We ran r2SCAN on ordered Ga0.8Al0.2P0.8As0.2 (Imm2) (-1.6% biaxial strain in the (010) plane) and found that its minimum optical phonon frequency ω_min at the Γ point (imaginary modes negative) is 72.72 cm⁻¹, its average electronic part of the relative permittivity is 9.173 and its isotropically averaged refractive index n(λ → ∞) is 3.029.
When Co9 Ta2 Ti1 (P-3m1) (+1.5% biaxial strain in the (0001) plane) is calculated with EAM (force field), the minimum optical phonon frequency ω_min at the Γ point (imaginary modes negative) is 92.19 cm⁻¹.
When Au2 Hf1 In1 (Fm-3m) is calculated with AM05, the minimum optical phonon frequency ω_min at the Γ point (imaginary modes negative) is 86.11 cm⁻¹.
When Cd1 Cu2 Sn1 Te4 (I-42m) (+1.6% uniaxial strain along [001]) is calculated with MACE-MPA-0 (machine-learned potential), the minimum optical phonon frequency ω_min at the Γ point (imaginary modes negative) is 44.76 cm⁻¹.
When Zr2N2S (I4/mmm) is calculated with SG4, the minimum optical phonon frequency ω_min at the Γ point (imaginary modes negative) is -27.71 cm⁻¹.
We ran r2SCAN on Na2TiTeO6 (R-3) and found that its minimum optical phonon frequency ω_min at the Γ point (imaginary modes negative) is 74.64 cm⁻¹.
We ran EAM (force field) on Al3 Co1 Ta2 (R-3m) (remark: doubtful: it relaxed to a cell whose proportions differ from the given one's by over 8%) and found that its minimum optical phonon frequency ω_min at the Γ point (imaginary modes negative) is -48.91 cm⁻¹.
When PdCuZn (I4mm) (on the lattice of PdAuZn) is calculated with r2SCAN, the minimum optical phonon frequency ω_min at the Γ point (imaginary modes negative) is 106.4 cm⁻¹.
When ordered AlAs0.75Sb0.25 (P-4m2) is calculated with r2SCAN, the minimum optical phonon frequency ω_min at the Γ point (imaginary modes negative) is 70.67 cm⁻¹, the lattice thermal conductivity at room temperature, averaged over x, y and z is 49.21 W m-1 K-1, the in-plane (⊥ c) lattice thermal conductivity at room temperature is 55.37 W m-1 K-1, the c-axis κ_lat at room temperature is 36.89 W m-1 K-1 and the orientation-averaged phonon thermal conductivity at room temperature for isotopically pure material is 49.93 W m-1 K-1.
When Hg3 S1 Te2 (Cmc2_1) is calculated with r2SCAN, the minimum optical phonon frequency ω_min at the Γ point (imaginary modes negative) is 17.66 cm⁻¹, the lattice thermal conductivity at room temperature, averaged over x, y and z is 0.394 W m-1 K-1 and the orientation-averaged phonon thermal conductivity at room temperature for isotopically pure material is 0.394 W m-1 K-1.
When Bi1 O6 Sc1 Sr2 (I4/m) is calculated with MACE-MPA-0 (machine-learned potential), the minimum optical phonon frequency ω_min at the Γ point (imaginary modes negative) is -90.81 cm⁻¹.
We ran PBEsol on Ge1 Si1 Sn1 (P3m1) (-1% biaxial strain in the (0001) plane) and found that its minimum optical phonon frequency ω_min at the Γ point (imaginary modes negative) is 42.89 cm⁻¹.
We ran PBEsol on Bi1 Na1 S2 (R-3m) (on the lattice of NaBiSe2) and found that its minimum optical phonon frequency ω_min at the Γ point (imaginary modes negative) is 63.08 cm⁻¹, its average electronic part of the relative permittivity is 8.468 and its isotropically averaged refractive index n(λ → ∞) is 2.910.
We ran PET-MAD-S 1.6 (machine-learned potential) on NaCdAs (P-6m2) and found that its minimum optical phonon frequency ω_min at the Γ point (imaginary modes negative) is 35.90 cm⁻¹.
When Mg1 Te1 (F-43m) (+2.4% uniaxial strain along [001]) is calculated with r2SCAN, the minimum optical phonon frequency ω_min at the Γ point (imaginary modes negative) is 235.4 cm⁻¹, the lattice thermal conductivity at room temperature, averaged over x, y and z is 19.81 W m-1 K-1, the in-plane (⊥ c) lattice thermal conductivity at room temperature is 19.45 W m-1 K-1, the c-axis κ_lat at room temperature is 20.52 W m-1 K-1 and the orientation-averaged phonon thermal conductivity at room temperature for isotopically pure material is 21.09 W m-1 K-1.
When Ni6SiAs (P4/mmm) is calculated with PBEsol, the minimum optical phonon frequency ω_min at the Γ point (imaginary modes negative) is 127.3 cm⁻¹.
We ran PBEsol on Cu3 Ge2 Rh4 (P-3m1) and found that its minimum optical phonon frequency ω_min at the Γ point (imaginary modes negative) is 95.88 cm⁻¹.
When Ga2Se2Te (Immm) is calculated with PET-OMAD-S (machine-learned potential), the minimum optical phonon frequency ω_min at the Γ point (imaginary modes negative) is -104.2 cm⁻¹.
When rutile MoO2 (P4_2/mnm) is calculated with r2SCAN, the minimum optical phonon frequency ω_min at the Γ point (imaginary modes negative) is 160.2 cm⁻¹.
We ran PBEsol on Pd3 Pt2 (I4/mmm) (+1.5% biaxial strain in the (110) plane, other dimensions held) and found that its minimum optical phonon frequency ω_min at the Γ point (imaginary modes negative) is 59.71 cm⁻¹.
When Hg1 Mo1 O4 (C2/c) (+1.2% biaxial strain in the (100) plane) is calculated with PBEsol, the minimum optical phonon frequency ω_min at the Γ point (imaginary modes negative) is 59.61 cm⁻¹, the average electronic part of the relative permittivity is 5.384 and the isotropically averaged refractive index n(λ → ∞) is 2.320.
We ran PET-OMAD-S (machine-learned potential) on ordered MgS0.2Se0.8 (Immm) and found that its minimum optical phonon frequency ω_min at the Γ point (imaginary modes negative) is 81.32 cm⁻¹, its lattice thermal conductivity at room temperature, averaged over x, y and z is 5.760 W m-1 K-1 and its orientation-averaged phonon thermal conductivity at room temperature for isotopically pure material is 5.848 W m-1 K-1.
When Mn1 Nb10 Re1 (I4/mmm) is calculated with r2SCAN, the minimum optical phonon frequency ω_min at the Γ point (imaginary modes negative) is 75.27 cm⁻¹.
We ran PBEsol on Ba2 Br5 (Ibam) (-0.75% biaxial strain in the (001) plane) and found that its minimum optical phonon frequency ω_min at the Γ point (imaginary modes negative) is 43.97 cm⁻¹.